DFT results

amorphous InGaZnO4 (cooled at 3 K/ps), In atom (bonded to 5 O at 2.05 to 2.22 Å), defect-free, quenched sample 7 / HSE06 on r2SCAN geometries (remark: such values missed their lab check, which had only other elements; a learned potential made the glass) / quadrupole coupling C_Q of ¹¹⁵In: 112 MHz